Calculated properties

When an O atom (bonded to 2 Ga and 1 Zn; 3.64 Å from the defect) at interstitial H (charge -1; as a hydroxyl; nearest metals Ga at 2.4 Å, Ga at 2.5 Å, Ga at 2.6 Å, Ga at 2.6 Å and Ga at 2.9 Å) in amorphous gallium-zinc oxide (5:1 Ga:Zn) is calculated with r²SCAN (remark: not checked against measurements; a learned potential made the glass; metals trap two of the electrons; includes a lasting rearrangement of the glass; without the cell's charged background, about 0.2 eV higher per unit of positive charge; with the core hole its sign may differ), the O 1s binding energy shift without final-state effects, relative to the O average in the defect-free film is -0.34 eV and the initial-state ΔBE(O 1s) vs. the same atom without the defect is -0.22 eV.
When an O atom (bonded to 1 In and 3 Ga; 3.50 Å from the defect) at an O vacancy holding two H (charge +2; as one H on metal and a hydroxyl; the missing O was bonded to 2 Ga and 1 Zn; nearest metals Ga at 1.8 Å, Ga at 1.9 Å, Zn at 2.6 Å, Ga at 2.9 Å and Ga at 3.7 Å) in a-InGaZnO (In:Ga:Zn = 1:4:1) is calculated with r²SCAN (remark: not checked against measurements; a learned potential made the glass; without the cell's charged background, about 0.2 eV higher per unit of positive charge; with the core hole its sign may differ), the O 1s binding energy shift without final-state effects, relative to the O average in the defect-free film is 0.15 eV and the initial-state ΔBE(O 1s) vs. the same atom without the defect is 0.01 eV.
We ran r²SCAN on an O atom (bonded to 2 Ga and 1 Zn; 2.42 Å from the defect) at interstitial H (charge -1; as a hydroxyl; nearest metals Zn at 2.3 Å, Zn at 2.4 Å, Ga at 2.6 Å, Zn at 2.8 Å and Ga at 3.1 Å) in a-InGaZnO (In:Ga:Zn = 1:2:1) (remark: not checked against measurements; a learned potential made the glass; metals trap two of the electrons, and in HSE06 such forms are almost never as stable as charge +1; without the cell's charged background, about 0.2 eV higher per unit of positive charge; with the core hole its sign may differ) and found that its O 1s binding energy shift without final-state effects, relative to the O average in the defect-free film is -0.25 eV and its initial-state ΔBE(O 1s) vs. the same atom without the defect is -0.31 eV.
When an O atom (bonded to 3 In and 1 Ga; 2.90 Å from the defect) at an O vacancy with one H 3.4 Å away (charge -1; as H on metal; the missing O was bonded to 3 In and 1 Zn; the metals nearest to the vacant site are Ga at 1.6 Å, In at 1.7 Å, In at 2.4 Å, Zn at 3.0 Å and In at 3.6 Å) in amorphous In-Ga-Zn oxide (In:Ga:Zn = 2:1:1) is calculated with r²SCAN (remark: not checked against measurements; a learned potential made the glass; metals trap two of the electrons, and in HSE06 such forms are almost never as stable as charge +1; without the cell's charged background, about 0.2 eV higher per unit of positive charge; with the core hole its sign may differ), the O 1s binding energy shift without final-state effects, relative to the O average in the defect-free film is 0.53 eV and the initial-state ΔBE(O 1s) vs. the same atom without the defect is 0.19 eV.
We ran r²SCAN on an O atom (bonded to 1 Ga and 2 Zn; 3.51 Å from the defect) at interstitial H (charge -1; as H on metal; nearest metals Ga at 1.6 Å, Zn at 2.5 Å, Zn at 3.0 Å, Zn at 3.1 Å and Zn at 3.2 Å) in amorphous gallium-zinc oxide (2:1 Ga:Zn) (remark: not checked against measurements; a learned potential made the glass; usually not the lowest form at this charge; without the cell's charged background, about 0.2 eV higher per unit of positive charge; with the core hole its sign may differ) and found that its O 1s binding energy shift without final-state effects, relative to the O average in the defect-free film is -0.41 eV and its initial-state ΔBE(O 1s) vs. the same atom without the defect is -0.15 eV.
We ran r²SCAN on an O atom (of a hydroxyl; neighbours Ga at 1.87 Å (which has 4 O), Zn at 2.16 Å (5 O); H at 0.971 Å; 0.97 Å from the defect) at interstitial H (charge -1; as a hydroxyl; nearest metals Ga at 2.3 Å, Zn at 2.6 Å, Zn at 2.7 Å, Ga at 2.7 Å and Ga at 3.4 Å) in amorphous gallium-zinc oxide (1:5 Ga:Zn) (remark: not checked against measurements; a learned potential made the glass; metals trap two of the electrons, and in HSE06 such forms are almost never as stable as charge +1; without the cell's charged background, about 0.2 eV higher per unit of positive charge; with the core hole its sign may differ) and found that its O 1s binding energy shift without final-state effects, relative to the O average in the defect-free film is 0.14 eV and its initial-state ΔBE(O 1s) vs. the same atom without the defect is -0.15 eV.
When an O atom (bonded to 3 Ga; 3.45 Å from the defect) at interstitial H (charge -1; as a hydroxyl; nearest metals Ga at 2.4 Å, Ga at 2.5 Å, In at 2.6 Å, Ga at 2.7 Å and In at 2.9 Å) in a-InGaZnO (In:Ga:Zn = 2:3:1) is calculated with r²SCAN (remark: not checked against measurements; a learned potential made the glass; it may ionize in a larger cell; metals trap two of the electrons, and in HSE06 such forms are almost never as stable as charge +1; without the cell's charged background, about 0.2 eV higher per unit of positive charge; with the core hole its sign may differ), the O 1s binding energy shift without final-state effects, relative to the O average in the defect-free film is -0.09 eV and the initial-state ΔBE(O 1s) vs. the same atom without the defect is 0.04 eV.
We ran r²SCAN on an O atom (bonded to 2 In and 1 Ga; 3.33 Å from the defect) at interstitial H (charge -1; as H on metal; nearest metals Ga at 1.7 Å, In at 2.3 Å, Ga at 2.9 Å, Ga at 3.2 Å and In at 3.3 Å) in amorphous indium-gallium oxide (3:1 In:Ga) (remark: not checked against measurements; a learned potential made the glass; usually not the lowest form at this charge; without the cell's charged background, about 0.2 eV higher per unit of positive charge; with the core hole its sign may differ) and found that its O 1s binding energy shift without final-state effects, relative to the O average in the defect-free film is -0.65 eV and its initial-state ΔBE(O 1s) vs. the same atom without the defect is -0.13 eV.
When an O atom (bonded to 1 In, 1 Ga and 2 Zn; 3.02 Å from the defect) at an O vacancy with one H 2.2 Å away (charge -1; as H on metal; the missing O was bonded to 2 In and 1 Ga; the metals nearest to the vacant site are In at 1.4 Å, In at 1.9 Å, Ga at 2.9 Å, Zn at 3.0 Å and Ga at 3.1 Å) in underdense amorphous InGaZnO4 of density 5.53 g/cm³ is calculated with r²SCAN (remark: not checked against measurements; a learned potential made the glass; it may ionize in a larger cell; metals trap two of the electrons, and in HSE06 such forms are almost never as stable as charge +1; without the cell's charged background, about 0.2 eV higher per unit of positive charge; with the core hole its sign may differ), the O 1s binding energy shift without final-state effects, relative to the O average in the defect-free film is -0.41 eV and the initial-state ΔBE(O 1s) vs. the same atom without the defect is -0.34 eV.
We ran r²SCAN on an O atom (bonded to 2 In, 1 Ga and 1 Zn; 3.07 Å from the defect) at an O vacancy holding two H (charge +2; as one H on metal and a hydroxyl; the missing O was bonded to 3 In; nearest metals In at 2.1 Å, In at 2.1 Å, In at 2.2 Å, In at 3.0 Å and In at 3.5 Å) in amorphous In-Ga-Zn oxide (In:Ga:Zn = 4:1:1) (remark: not checked against measurements; a learned potential made the glass; the structure isn't a minimum in HSE06; without the cell's charged background, about 0.2 eV higher per unit of positive charge; with the core hole its sign may differ) and found that its O 1s binding energy shift without final-state effects, relative to the O average in the defect-free film is 0.39 eV and its initial-state ΔBE(O 1s) vs. the same atom without the defect is 0.17 eV.
When an O atom (bonded to 4 In; 3.50 Å from the defect) at an O vacancy (charge +2; the missing O was bonded to 3 In; nearest metals In at 2.3 Å, In at 2.4 Å, In at 2.4 Å, In at 3.2 Å and In at 3.5 Å) in amorphous indium-zinc oxide (5:1 In:Zn) is calculated with r²SCAN (remark: not checked against measurements; a learned potential made the glass; without the cell's charged background, about 0.2 eV higher per unit of positive charge; with the core hole its sign may differ), the O 1s binding energy shift without final-state effects, relative to the O average in the defect-free film is 0.77 eV and the initial-state ΔBE(O 1s) vs. the same atom without the defect is 0.21 eV.
We ran r²SCAN on an O atom (bonded to 2 Ga and 1 Zn; 3.42 Å from the defect) at an O vacancy holding one H (charge -1; as H on metal; the missing O was bonded to 1 Ga and 2 Zn; nearest metals Zn at 1.5 Å, Zn at 2.1 Å, Ga at 2.7 Å, Ga at 2.9 Å and Ga at 3.4 Å) in amorphous gallium-zinc oxide (1:1 Ga:Zn) (remark: not checked against measurements; a learned potential made the glass; metals trap two of the electrons; without the cell's charged background, about 0.2 eV higher per unit of positive charge; with the core hole its sign may differ) and found that its O 1s binding energy shift without final-state effects, relative to the O average in the defect-free film is 0.33 eV and its initial-state ΔBE(O 1s) vs. the same atom without the defect is -0.10 eV.
When an O atom (neighbours In at 2.05 Å (which has 6 O), In at 2.10 Å (5 O), In at 2.10 Å (5 O); 2.07 Å from the defect) at an O vacancy (charge +2; the missing O was bonded to 3 In; nearest metals In at 1.8 Å, In at 2.4 Å, In at 2.5 Å, In at 3.2 Å and In at 3.3 Å) in a-InGaZnO (In:Ga:Zn = 10:1:1) is calculated with r²SCAN (remark: not checked against measurements; a learned potential made the glass; without the cell's charged background, about 0.2 eV higher per unit of positive charge; with the core hole its sign may differ), the O 1s binding energy shift without final-state effects, relative to the O average in the defect-free film is 0.50 eV and the initial-state ΔBE(O 1s) vs. the same atom without the defect is 0.77 eV.
We ran r²SCAN on an O atom (bonded to 3 In and 1 Zn; 2.85 Å from the defect) at an O vacancy holding one H (charge +1; as H on metal; the missing O was bonded to 2 In and 2 Zn; nearest metals Zn at 1.8 Å, In at 2.0 Å, In at 2.5 Å, Zn at 2.7 Å and In at 3.5 Å) in amorphous In-Ga-Zn oxide (In:Ga:Zn = 2:1:3) (remark: not checked against measurements; a learned potential made the glass; without the cell's charged background, about 0.2 eV higher per unit of positive charge; with the core hole its sign may differ) and found that its O 1s binding energy shift without final-state effects, relative to the O average in the defect-free film is 0.76 eV and its initial-state ΔBE(O 1s) vs. the same atom without the defect is -0.01 eV.
We ran r²SCAN on an O atom (bonded to 2 In and 2 Ga; 4.00 Å from the defect) at interstitial H (charge -1; as a hydroxyl; nearest metals Zn at 2.6 Å, Zn at 2.7 Å, Ga at 2.7 Å, In at 2.8 Å and Ga at 2.9 Å) in a-InGaZnO (In:Ga:Zn = 1:3:2) (remark: not checked against measurements; a learned potential made the glass; metals trap two of the electrons, and in HSE06 such forms are almost never as stable as charge +1; without the cell's charged background, about 0.2 eV higher per unit of positive charge; with the core hole its sign may differ) and found that its O 1s binding energy shift without final-state effects, relative to the O average in the defect-free film is 0.56 eV and its initial-state ΔBE(O 1s) vs. the same atom without the defect is -0.01 eV.
We ran r²SCAN on an O atom (bonded to 2 In and 1 Ga; 2.42 Å from the defect) at interstitial H (charge +1; as a hydroxyl; nearest metals Zn at 2.3 Å, In at 2.6 Å, In at 2.6 Å, In at 2.6 Å and In at 3.0 Å) in a-InGaZnO (In:Ga:Zn = 3:1:1) (remark: not checked against measurements; a learned potential made the glass; the structure isn't a minimum in HSE06; includes a lasting rearrangement of the glass; without the cell's charged background, about 0.2 eV higher per unit of positive charge; with the core hole its sign may differ) and found that its O 1s binding energy shift without final-state effects, relative to the O average in the defect-free film is -0.02 eV and its initial-state ΔBE(O 1s) vs. the same atom without the defect is 0.04 eV.
When an O atom (bonded to 3 In; 3.99 Å from the defect) at interstitial H (charge -1; as a hydroxyl; nearest metals Zn at 2.2 Å, Zn at 2.4 Å, In at 2.5 Å, Zn at 2.7 Å and In at 2.7 Å) in a-InGaZnO (In:Ga:Zn = 5:1:6) is calculated with r²SCAN (remark: not checked against measurements; a learned potential made the glass; it may ionize in a larger cell; metals trap two of the electrons, and in HSE06 such forms are almost never as stable as charge +1; without the cell's charged background, about 0.2 eV higher per unit of positive charge; with the core hole its sign may differ), the O 1s binding energy shift without final-state effects, relative to the O average in the defect-free film is -0.39 eV and the initial-state ΔBE(O 1s) vs. the same atom without the defect is 0.26 eV.
When an O atom (bonded to 1 In and 3 Zn; 2.93 Å from the defect) at interstitial H (charge +1; as a hydroxyl; nearest metals Zn at 2.4 Å, Zn at 2.5 Å, In at 2.6 Å, In at 2.7 Å and In at 2.7 Å) in amorphous indium-zinc oxide (1:3 In:Zn) is calculated with r²SCAN (remark: not checked against measurements; a learned potential made the glass; without the cell's charged background, about 0.2 eV higher per unit of positive charge; with the core hole its sign may differ), the O 1s binding energy shift without final-state effects, relative to the O average in the defect-free film is -0.15 eV and the initial-state ΔBE(O 1s) vs. the same atom without the defect is 0.05 eV.
When an O atom (bonded to 1 In and 2 Ga; 3.67 Å from the defect) at interstitial H (charge -1; as H on metal; nearest metals In at 1.9 Å, In at 2.3 Å, Ga at 3.0 Å, Ga at 3.1 Å and In at 3.2 Å) in amorphous indium-gallium oxide (2:1 In:Ga) is calculated with r²SCAN (remark: not checked against measurements; a learned potential made the glass; usually not the lowest form at this charge; without the cell's charged background, about 0.2 eV higher per unit of positive charge; with the core hole its sign may differ), the O 1s binding energy shift without final-state effects, relative to the O average in the defect-free film is -0.13 eV and the initial-state ΔBE(O 1s) vs. the same atom without the defect is -0.06 eV.
We ran r²SCAN on an O atom (bonded to 2 In and 2 Zn; to 2 In and 1 Zn without the defect; 3.69 Å from the defect) at interstitial H (charge -1; as a hydroxyl; nearest metals Zn at 2.4 Å, Zn at 2.5 Å, In at 2.7 Å, In at 3.0 Å and Zn at 3.1 Å) in amorphous In-Ga-Zn oxide (In:Ga:Zn = 5:1:3) (remark: not checked against measurements; a learned potential made the glass; it may ionize in a larger cell; metals trap two of the electrons, and in HSE06 such forms are almost never as stable as charge +1; without the cell's charged background, about 0.2 eV higher per unit of positive charge; with the core hole its sign may differ) and found that its O 1s binding energy shift without final-state effects, relative to the O average in the defect-free film is 0.18 eV and its initial-state ΔBE(O 1s) vs. the same atom without the defect is 0.57 eV.
We ran r²SCAN on an O atom (bonded to 3 Ga; 3.13 Å from the defect) at interstitial H (charge -1; as a hydroxyl; nearest metals Ga at 2.4 Å, Ga at 2.5 Å, Ga at 2.7 Å, Ga at 2.9 Å and Ga at 3.2 Å) in non-crystalline Ga2O3 (remark: not checked against measurements; a learned potential made the glass; metals trap two of the electrons; includes a lasting rearrangement of the glass; without the cell's charged background, about 0.2 eV higher per unit of positive charge; with the core hole its sign may differ) and found that its O 1s binding energy shift without final-state effects, relative to the O average in the defect-free film is 0.28 eV and its initial-state ΔBE(O 1s) vs. the same atom without the defect is -0.27 eV.
We ran r²SCAN on an O atom (bonded to 1 In and 2 Ga; to 2 Ga without the defect; 2.63 Å from the defect) at interstitial H (charge -1; as H on metal; nearest metals Ga at 1.5 Å, Ga at 1.9 Å, Ga at 2.8 Å, In at 3.0 Å and Ga at 3.1 Å) in amorphous In-Ga oxide (In:Ga = 1:2) (remark: not checked against measurements; a learned potential made the glass; usually not the lowest form at this charge; without the cell's charged background, about 0.2 eV higher per unit of positive charge; with the core hole its sign may differ) and found that its O 1s binding energy shift without final-state effects, relative to the O average in the defect-free film is -0.61 eV and its initial-state ΔBE(O 1s) vs. the same atom without the defect is -0.25 eV.
We ran r²SCAN on an O atom (bonded to 2 Ga and 1 Zn; 2.98 Å from the defect) at an O vacancy holding one H (charge -1; as H on metal; the missing O was bonded to 1 Ga and 3 Zn; nearest metals Zn at 1.5 Å, Ga at 1.7 Å, Zn at 2.0 Å, Zn at 2.3 Å and Ga at 3.5 Å) in a-InGaZnO (In:Ga:Zn = 1:3:6) (remark: not checked against measurements; a learned potential made the glass; metals trap two of the electrons, and in HSE06 such forms are almost never as stable as charge +1; without the cell's charged background, about 0.2 eV higher per unit of positive charge; with the core hole its sign may differ) and found that its O 1s binding energy shift without final-state effects, relative to the O average in the defect-free film is -0.23 eV and its initial-state ΔBE(O 1s) vs. the same atom without the defect is -0.06 eV.
When an O atom (bonded to 1 In and 3 Zn; 2.86 Å from the defect) at an O vacancy holding one H (charge -1; as H on metal; the missing O was bonded to 1 In, 1 Ga and 1 Zn; nearest metals Ga at 1.8 Å, Zn at 1.9 Å, Zn at 2.5 Å, In at 2.7 Å and Ga at 3.6 Å) in a-InGaZnO (In:Ga:Zn = 2:1:2) is calculated with r²SCAN (remark: not checked against measurements; a learned potential made the glass; it may ionize in a larger cell; metals trap two of the electrons, and in HSE06 such forms are almost never as stable as charge +1; without the cell's charged background, about 0.2 eV higher per unit of positive charge; with the core hole its sign may differ), the O 1s binding energy shift without final-state effects, relative to the O average in the defect-free film is 0.01 eV and the initial-state ΔBE(O 1s) vs. the same atom without the defect is -0.17 eV.
When an O atom (bonded to 1 Ga and 3 Zn; 3.58 Å from the defect) at an O vacancy (charge +2; the missing O was bonded to 1 Ga and 2 Zn; nearest metals Zn at 2.0 Å, Ga at 2.0 Å, Zn at 2.2 Å, Ga at 3.2 Å and Zn at 3.2 Å) in amorphous gallium-zinc oxide (1:2 Ga:Zn) is calculated with r²SCAN (remark: not checked against measurements; a learned potential made the glass; includes a lasting rearrangement of the glass; without the cell's charged background, about 0.2 eV higher per unit of positive charge; with the core hole its sign may differ), the O 1s binding energy shift without final-state effects, relative to the O average in the defect-free film is -0.17 eV and the initial-state ΔBE(O 1s) vs. the same atom without the defect is -0.23 eV.
We ran r²SCAN on an O atom (bonded to 3 In and 1 Zn; 3.33 Å from the defect) at an O vacancy holding one H (charge +1; as H on metal; the missing O was bonded to 3 In; nearest metals In at 2.1 Å, In at 2.2 Å, In at 2.5 Å, Zn at 3.1 Å and Zn at 3.1 Å) in amorphous indium-zinc oxide (2:1 In:Zn) (remark: not checked against measurements; a learned potential made the glass; without the cell's charged background, about 0.2 eV higher per unit of positive charge; with the core hole its sign may differ) and found that its O 1s binding energy shift without final-state effects, relative to the O average in the defect-free film is -0.06 eV and its initial-state ΔBE(O 1s) vs. the same atom without the defect is 0.07 eV.
We ran r²SCAN on an O atom (bonded to 4 In; 3.71 Å from the defect) at an O vacancy holding one H (charge -1; as H on metal; the missing O was bonded to 3 In; nearest metals In at 1.7 Å, In at 1.9 Å, In at 2.2 Å, In at 3.3 Å and In at 3.7 Å) in amorphous In2O3 (remark: not checked against measurements; a learned potential made the glass; the structure isn't a minimum in HSE06; it may ionize in a larger cell; metals trap two of the electrons, and in HSE06 such forms are almost never as stable as charge +1; without the cell's charged background, about 0.2 eV higher per unit of positive charge; with the core hole its sign may differ) and found that its O 1s binding energy shift without final-state effects, relative to the O average in the defect-free film is 0.41 eV and its initial-state ΔBE(O 1s) vs. the same atom without the defect is 0.09 eV.
When an O atom (bonded to 3 In and 1 Ga; 3.55 Å from the defect) at interstitial H (charge +1; as a hydroxyl; nearest metals Ga at 2.3 Å, Ga at 2.5 Å, Ga at 2.7 Å, In at 2.9 Å and In at 3.1 Å) in amorphous indium-gallium oxide (1:5 In:Ga) is calculated with r²SCAN (remark: not checked against measurements; a learned potential made the glass; without the cell's charged background, about 0.2 eV higher per unit of positive charge; with the core hole its sign may differ), the O 1s binding energy shift without final-state effects, relative to the O average in the defect-free film is 0.21 eV and the initial-state ΔBE(O 1s) vs. the same atom without the defect is 0.00 eV.
We ran r²SCAN on an O atom (bonded to 3 In and 1 Ga; 3.02 Å from the defect) at an O vacancy with one H 2.0 Å away (charge -1; as H on metal; the missing O was bonded to 3 In and 1 Ga; the metals nearest to the vacant site are Ga at 1.8 Å, In at 1.8 Å, In at 2.2 Å, In at 2.4 Å and Ga at 3.8 Å) in a-InGaZnO (In:Ga:Zn = 3:2:1) (remark: not checked against measurements; a learned potential made the glass; it may ionize in a larger cell; metals trap two of the electrons, and in HSE06 such forms are almost never as stable as charge +1; without the cell's charged background, about 0.2 eV higher per unit of positive charge; with the core hole its sign may differ) and found that its O 1s binding energy shift without final-state effects, relative to the O average in the defect-free film is -0.41 eV and its initial-state ΔBE(O 1s) vs. the same atom without the defect is -0.17 eV.
We ran r²SCAN on an O atom (bonded to 2 In and 2 Zn; 2.43 Å from the defect) at an O vacancy (charge +2; the missing O was bonded to 3 In and 1 Zn; nearest metals In at 2.2 Å, Zn at 2.2 Å, In at 2.5 Å, In at 2.5 Å and Zn at 3.2 Å) in amorphous indium-zinc oxide (1:2 In:Zn) (remark: not checked against measurements; a learned potential made the glass; includes a lasting rearrangement of the glass; without the cell's charged background, about 0.2 eV higher per unit of positive charge; with the core hole its sign may differ) and found that its O 1s binding energy shift without final-state effects, relative to the O average in the defect-free film is 0.54 eV and its initial-state ΔBE(O 1s) vs. the same atom without the defect is 0.51 eV.
When an O atom (bonded to 1 In and 3 Zn; 3.94 Å from the defect) at an O vacancy holding one H (charge +1; as H on metal; the missing O was bonded to 1 In and 3 Zn; nearest metals Zn at 2.1 Å, Zn at 2.2 Å, Zn at 2.4 Å, In at 2.4 Å and Zn at 3.1 Å) in amorphous indium-zinc oxide (1:5 In:Zn) is calculated with r²SCAN (remark: not checked against measurements; a learned potential made the glass; without the cell's charged background, about 0.2 eV higher per unit of positive charge; with the core hole its sign may differ), the O 1s binding energy shift without final-state effects, relative to the O average in the defect-free film is -0.39 eV and the initial-state ΔBE(O 1s) vs. the same atom without the defect is 0.25 eV.